Computed values

Task: estimate the PET-OMat-S (machine-learned potential) result for Ba$_{2}$Mn$_{2}$Sb$_{3}$Bi (I4mm, no. 107).
Answer: mean atomic volume 31.4 Å³/atom

Task: estimate the PBE result for Ta6NbC7 (R-3m) (+2% biaxial strain in the (0001) plane).
Answer: D(E) averaged from about 0.4 eV below to about 0.4 eV above E$_{F}$ 0.320 states/eV per atom

Task: estimate the r2SCAN result for PbMg2SeTe2 (Imm2).
Answer: cell length a 4.497 angstrom, b-axis lattice constant 4.714 angstrom, unit cell dimension c 20.01 angstrom, calculated density 4.618 g cm⁻³ and average nearest-neighbor distance 2.761 angstrom

Task: estimate the PBEsol result for Zr$_{2}$SiGe$_{3}$N$_{8}$ (Cm, no. 8).
Answer: calculated density 5.816 g cm⁻³, average nearest-neighbor distance 1.934 angstrom, cell length a 10.30 angstrom, b-axis lattice constant 5.969 angstrom, unit cell dimension c 6.066 angstrom and conventional unit-cell parameter β 124.2 deg